Calculated properties

o-HfO$_2$ (Pca2$_1$), nearest-neighbor Ta$_{Hf}$–Mg$_{Hf}$ pair, charge -2, spin 1/2, about C1 symmetry, nucleus: Hf with 7 O at 2.04 to 2.23 Å, 3.45 Å from the atom with the most spin
functional: r²SCAN on HSE06 geometries
remark: hardly checked against measurements for such a metal; the electron may be partly the host's own; the isotropic part lacks core polarization
isotropic hyperfine coupling constant of ¹⁷⁷Hf: 21.9 MHz
¹⁷⁷Hf anisotropic hyperfine parameter b (A∥ = a + 2b): -0.48 MHz